Computed values

TM run on PdCuAl2 in P4/mmm, neutral Cu vacancy, 32-atom cell finished: density of states within about 0.4 eV of the Fermi energy = 0.221 states/eV per atom